First-principles data

Al3Lu2Re in P63/mmc, (11-20) surface by r2SCAN → specific surface energy 1.64 J m⁻²
SiSe2 in P21/c, (001) surface by r2SCAN → specific surface energy 0.02 J m⁻²